Computed values

Al7RhRu6 in P4/mmm by DFT-PBEsol => a 2.974 angstrom, c-axis length 20.84 angstrom
Al3InP3As in P1, point defect Ge_Al (site 2 of 3), on 1 of 12 sublattice sites by DFT (r2SCAN) => a 3.987 angstrom, unit cell dimension b 6.929 angstrom, c-axis length 6.881 angstrom, average distance from the impurity site to the 4 nearest atoms 2.474 angstrom, volume change per atom 0.486 %
Ba4PoI4 in C2/m by r²SCAN+SOC (remark: doubtful: it includes the strain energy of another functional's geometry) => formation energy per atom -1.9 eV atom⁻¹
In2TeSe in P63mc, nanosheet, 1-layer by HSE06+D3 => computed energy gap 1.9 eV
Cr3Sn2Se8 in C2/m, neutral point defect V_Cr (site 1 of 2), 26 atoms per supercell by DFT-PBEsol => density of electronic states g(E) within roughly 0.4 eV on either side of the Fermi level 0.502 states/eV per atom, spin polarization near EF 41.81 %, total magnetic moment per cell 12.72 μ_B, maximum local spin moment 2.745 μ_B
Mg2La3Pt2AuIn in Amm2 by WC => density of electronic states g(E) within roughly 0.4 eV on either side of the Fermi level 0.696 states/eV per atom
In4RhIr3 in I4/mmm by r²SCAN+SOC (remark: doubtful: it includes the strain energy of another functional's geometry) => formation energy per atom -0.2 eV atom⁻¹
CdSrCs2Cl6 in Fm-3m, neutral point defect V_Sr, 40-atom host supercell, chemical potentials taken from the elemental phases by DFT (r2SCAN) => defect formation energy 10.3 eV
MgTiN2 in R-3m, (11-20) surface, 4.5 Å film by DFT (r2SCAN) => valence band maximum below the vacuum level 4.0 eV
PdTa in P4/nmm, (100) face, thickness t = 6.6 Å by r²SCAN+SOC => workfunction 4.0 eV
AuSrBa2 in P4/mmm, point defect Cs_Ba, on 1 of 16 sublattice sites by hybrid DFT (HSE06) => ΔE_sub 0.9 eV
Ir11TaNb4 in Amm2, close dopant pair by DFT (r2SCAN) => density of electronic states g(E) within roughly 0.4 eV on either side of the Fermi level 0.489 states/eV per atom